First-principles data

Within PBEsol, orthorhombic calcium strontium orthosilicate (Cmcm) (remark: without LO-TO splitting) is found to have a highest zone-center phonon frequency of 803 cm-1.
Within HSE06, monoclinic lanthanum silver sulfide La4AgS7 (C2/m) ((010) in-plane biaxial strain of +2.4%, no out-of-plane cell relaxation) (remark: doubtful: a missing or small moment may come from starting with too little spin, or none) is found to have a density of states within about 0.4 eV of the Fermi level of 0.037 states/eV per atom.
CsRbBrI (P4/mmm) was studied in PBEsol, where its calculated smallest direct gap equals 3.838 eV.
Within r2SCAN, orthorhombic Ga4BAs2Sb3 (Imm2) is found to have a density of 5.572 g/cm³, a mean distance to the nearest neighbour of 2.383 Å, a lattice constant a of 4.078 Å, a lattice constant b of 20.37 Å, a lattice constant c of 5.774 Å and a mean distance from the B site to its 4 nearest neighbours of 2.257 Å.
Within mBEEF, MnIrO4 (P2/m) (-2% biaxial strain in the (100) plane) (remark: doubtful) is found to have a density of states within about 0.2 eV of the Fermi level of 0.411 states/eV per atom, a spin polarisation near the Fermi level of 66.37 % and a largest spin moment on one atom of 2.918 μB.
cubic Ni7Zn intermetallic (Fm-3m) was studied in PBEsol, where its lattice constant a equals 6.974 Å, its density equals 9.325 g/cm³ and its mean distance to the nearest neighbour equals 2.466 Å.
Within r2SCAN, monoclinic Mg2Cd5STe6 (Cm) is found to have a volume of 33.1 Å³/atom.
orthorhombic copper silver oxide Cu3AgO4 (Cmmm) was studied in vdW-DF3-opt1 (remark: doubtful: it includes the strain energy of another functional's geometry), where its energy relative to the Fmmm order equals 24.59 meV/atom.
Within r2SCAN, Ta2Nb2Ir5 (Immm) is found to have a density of states within about 0.2 eV of the Fermi level of 0.507 states/eV per atom, a shear modulus (Hill average) of 131.5 GPa, a Young's modulus (Hill average) of 341.8 GPa, a Poisson's ratio (Hill average) of 0.300, a longitudinal speed of sound in a polycrystal of 5.113 km/s and a transverse speed of sound in a polycrystal of 2.735 km/s.
monoclinic tin platinum telluride SnPt3Te8 (C2/m) was studied in optB88-vdW, where its formation energy equals -0.26 eV/atom.
Within HSE06, orthorhombic YHfNO2 (I2_12_12_1) (external pressure of 10 GPa) is found to have a calculated band gap of 3.72 eV.
tetragonal BaSr4Y4 intermetallic (I4/mmm) was studied in PBEsol, where its calculated band gap equals 0.00 eV.